Calculated properties

According to DFT (r2SCAN), Hf3Pt4Bi2Sb2 (space group No. 121) has a B0 of 120 GPa.
According to r²SCAN+rVV10, SrNiSb (space group No. 194) has a number of electrons in occupied 3d states per Ni atom of 9.0, a centre of gravity of the occupied Ni 3d states with respect to the Fermi energy of -1.27 eV, a number of electrons in occupied 5s states per Sb atom of 1.7, a centre of gravity of the occupied Sb 5s states with respect to the Fermi energy of -9.42 eV, a number of electrons in occupied 5p states per Sb atom of 4.3 and a centre of gravity of the occupied Sb 5p states with respect to the Fermi energy of -2.63 eV.
According to DFT (r2SCAN), CaBiF5 (space group No. 14) has an average Bader volume of Ca of 11.5 Å3, an average Bader volume of Bi of 18.0 Å3 and an average Bader volume of F of 14.2 Å3.
According to DFT (r2SCAN), Sc2Ir6P (space group No. 225) has a bare Drude plasma energy of 3.77 eV, a lowest volume plasmon energy Ep of 23.14 eV, an absorptance averaged over the solar spectrum in the opaque limit of 43 %, a visible light transmittance of a 10 nm film of 12 % and an average imaginary part of the interband relative permittivity (800–2500 nm) of 29.
According to DFT (r2SCAN), Ti2AsN (space group R3m) has a L* of 76, a CIELAB a* (+ red, − green) of 1, a CIELAB b* of 2 and a chroma (C*ab) of 2.
According to DFT (r2SCAN), NbW5Mo4 (space group P4/mmm) has a nearest-neighbour bond length d(W–Mo) of 2.73 angstrom and a nearest-neighbour bond length d(Nb–W) of 2.79 angstrom.
According to r²SCAN+U, CsMnHP3O10 (space group No. 5) has an absolute value of the nuclear quadrupole coupling constant of manganese of 44.3 MHz, a highest ν_NQR(Mn) of 13.3 MHz, a main component Vzz of the EFG tensor at H of 0.53 ×10²¹ V/m², an asymmetry parameter of the electric field gradient at H of 0.15, an absolute value of the nuclear quadrupole coupling constant of hydrogen of 0.037 MHz and a highest ν_NQR(H) of 0.029 MHz.
At the r²SCAN+U level, LiMnFeF6 (space group P321) shows a ΔEf of -2.9 eV atom⁻¹.
At the r²SCAN+rVV10 level, K3Tm3NpS8 (space group No. 166) shows a separation of the two highest valence bands in the VBM spin channel of 0.02 eV.
According to r²SCAN+rVV10, Tl3AcBi2Te6 (space group No. 12) has an average QTAIM charge of Tl of 0.46 e, an average QTAIM charge of Bi of 0.84 e, an average QTAIM charge of Ac of 1.89 e and an average QTAIM charge of Te of -0.82 e.
According to hybrid DFT (HSE06), Ag5Au3S4 (space group No. 1) has a calculated Eg of 1.4 eV.
At the DFT (r2SCAN) level, Sc5Pt2Au2 (space group No. 64) shows a nearest-neighbour spacing d(Pt–Pt) of 2.67 angstrom, a nearest-neighbour bond length d(Sc–Pt) of 2.69 angstrom and a nearest-neighbour bond length d(Sc–Au) of 2.79 angstrom.
At the DFT (r2SCAN) level, LaNi2 (space group P6/mmm) shows a bare Drude plasma energy of 2.97 eV, a lowest principal unscreened plasma frequency of 2.90 eV, a lowest volume plasmon energy Ep of 9.54 eV, an absorptance averaged over the solar spectrum in the opaque limit of 42 %, a visible light transmittance of a 10 nm film of 18 % and a spectral width of the hyperbolic regime of 0.00 eV.
At the r²SCAN+rVV10 level, Ta2NbSe2S4 (space group No. 156) shows a Nb local moment of 0.53 μ_B.
According to DFT (r2SCAN), Hf3Cu2Ga4 (space group No. 8) has an average QTAIM charge of Hf of 1.42 e, an average QTAIM charge of Cu of -0.73 e and an average QTAIM charge of Ga of -0.70 e.
According to r²SCAN+rVV10, BaSr3Bi2O (space group No. 107) has a number of electrons in occupied 5p states per Ba atom of 6.0, a centroid of the occupied Ba 5p PDOS (E_VBM = 0) of -13.55 eV, a number of electrons in occupied 6s states per Bi atom of 1.8, a centroid of the occupied Bi 6s PDOS (E_VBM = 0) of -9.67 eV, a number of electrons in occupied 6p states per Bi atom of 4.9 and a centroid of the occupied Bi 6p PDOS (E_VBM = 0) of -1.14 eV.